Calculated properties

compound	symmetry	method	result
GaGeS3	C2/m	r2SCAN+rVV10	nearest-neighbour Ge–S distance 2.23 Å; closest Ga–Ga contact distance 2.41 Å
Tl3Se4H4	P-1	r2SCAN+rVV10	number of 6s electrons per thallium atom in filled states 1.8; band center ε_6s − E_F of occupied Tl states -4.88 eV; number of 6p electrons per thallium atom in filled states 1.1; number of 1s electrons per hydrogen atom in filled states 0.6; band center ε_1s − E_F of occupied H states -5.20 eV; number of 4p electrons per selenium atom in filled states 4.4
Ba8IrAg2Au	P2/m	r2SCAN meta-GGA	worst-axis ρ_0λ 58.0 ×10⁻¹⁶ Ω m²
CuLa2RbSe3S	Cmcm	r2SCAN + SOC	r2SCAN+SOC band gap 1.26 eV
GaY8P3Se4	R-3m	r2SCAN meta-GGA	Drude plasma frequency 3.38 eV; Fermi-surface rms average of v_F 6.33 ×10⁵ m/s; ρ_0λ product 27.7 ×10⁻¹⁶ Ω m²; lowest plasma frequency ω_p 3.19 eV; largest principal plasma frequency 3.47 eV; ρ × λ (best axis) 26.4 ×10⁻¹⁶ Ω m²
tantalum borate	I4_1/amd	r2SCAN meta-GGA	m_n* parallel to the (001) plane 4.0 mₑ; conduction-band effective mass along c 7.1 mₑ
Sn7Fe5	I4mm	r2SCAN meta-GGA	number of 3d electrons per iron atom in filled states 6.8; band center ε_3d − E_F of occupied Fe states -2.77 eV; number of 5s electrons per tin atom in filled states 1.5; band center ε_5s − E_F of occupied Sn states -7.54 eV; number of 5p electrons per tin atom in filled states 2.7; band center ε_5p − E_F of occupied Sn states -3.68 eV
Cu2MgTe3	P21/m	r2SCAN+rVV10	reflectance at a wavelength of 450 nm 28 %; reflectance at a wavelength of 550 nm 42 %; reflectance at a wavelength of 633 nm 46 %; reflectance at a wavelength of 650 nm 46 %
SnMo6Se8	R-3	r2SCAN meta-GGA	worst-axis ρ_0λ 67.7 ×10⁻¹⁶ Ω m²
C22H32CuF2N4O6	P-1	r2SCAN+rVV10	net magnetic moment μ 0.0 μB/atom
Ta2O5	Cm	r2SCAN meta-GGA	elastic stiffness constant C11 298 GPa; elastic stiffness constant C12 106 GPa; elastic stiffness constant C13 82.1 GPa; elastic stiffness constant C22 255 GPa; elastic stiffness constant C23 66.3 GPa; elastic stiffness constant C33 290 GPa
Sn3Au2Y2	Cmcm	r2SCAN meta-GGA	worst-axis ρ_0λ 49.0 ×10⁻¹⁶ Ω m²
Al3CuCe	I4mm	r2SCAN meta-GGA	D_calc 4.98 g/cc
MnCaOSe	Cmc2_1	r2SCAN meta-GGA	elastic stiffness constant C44 23.7 GPa; elastic stiffness constant C55 25.3 GPa; elastic stiffness constant C66 39.4 GPa
Sr2Zn4GaAl3	P-4m2	r2SCAN meta-GGA	elastic stiffness constant C11 113 GPa; elastic stiffness constant C12 13.7 GPa; elastic stiffness constant C13 44.2 GPa; elastic stiffness constant C33 96.1 GPa; elastic stiffness constant C44 36.9 GPa; elastic stiffness constant C66 33.4 GPa
C14H10CdN12S2	P2_1/c	r2SCAN+rVV10	number of 4d electrons per cadmium atom in filled states 10; occupied Cd 4d band center relative to the valence band maximum -7.06 eV; number of 2p electrons per carbon atom in filled states 2.5; occupied C 2p band center relative to the valence band maximum -5.43 eV; number of 2p electrons per nitrogen atom in filled states 3.2; occupied N 2p band center relative to the valence band maximum -4.46 eV
C10H6Cl2N2S2	P-1	r2SCAN+rVV10	E(VB) − E(VB−1) 0.19 eV
Al3Ru4Si	R-3m	r2SCAN meta-GGA	nearest-neighbour Ru–Si distance 2.50 Å; nearest-neighbour Ru–Al distance 2.53 Å
TiVMn2	P4/mmm	r2SCAN meta-GGA	Ti 3d contribution to N(E_F) in states per eV per Ti atom 0.69; V 3d contribution to N(E_F) in states per eV per V atom 0.31; Mn 3d contribution to N(E_F) in states per eV per Mn atom 0.59
Ta2CoSr3O9	P-3m1	r2SCAN+U	Curie-Weiss temperature θ_CW -3.3 K
SrSb2	P21/m	r2SCAN+rVV10	imaginary part of the interband dielectric function at 3 eV 15; imaginary part of the interband dielectric function at 5 eV 7.8
Zn2NiFe	P4/mmm	r2SCAN meta-GGA	volume-specific absorption cross-section σ_abs/V of a small sphere in H₂O (400–700 nm) 18 μm²/μm³; volume-specific absorption cross-section σ_abs/V of a small sphere in H₂O (700–1350 nm) 6.4 μm²/μm³
BaSrAuBi	F-43m	r2SCAN shifted to the HSE06 gap + SOC	static index of refraction (electronic only) 4.67; clamped-ion dielectric permittivity ε(∞) 21.8; refractive index at a wavelength of 589 nm 3.33; optical absorption edge at 1 μm⁻¹ (direct transitions only) 0.81 eV; calculated absorption onset relative to the band gap 0.28 eV; optical absorption edge at 10 μm⁻¹ (direct transitions only) 0.97 eV
alpha-sodium aluminate	R-3m	r2SCAN meta-GGA	E(VB) − E(VB−1) 0.00 eV